Computed values

Crystal & System & Functional & Remark & Binding energy offset of the copper 2p3/2 photoemission peak from the substrate's own peak [eV] & Cu 2p3/2 core-level shift excluding final-state screening, relative to the same line of the substrate [eV] & Core-hole screening contribution to the Cu 2p3/2 BE shift relative to the substrate signal [eV] \\
\hline
pristine Cu$_{2}$O(111) & surface Cu atom (bonded to 2 H and O, and to Si of the adsorbate; 0.3 Å below the adsorbate-free surface's top heavy atom) beside reacted SiH3(NiPr2) (split into C6H16NSi (on Cu and O) and H (on Cu)), surface concentration Γ = 0.81 nm⁻² & r²SCAN ΔSCF on r²SCAN+rVV10 geometries & its lab check passed, but had no case like this; another termination may be more stable; the surface is metastable, as it has a lower form; includes a rearrangement of the slab; other products may be lower; less sure for a transition metal in a compound & 0.69 & 0.12 & 0.57 \\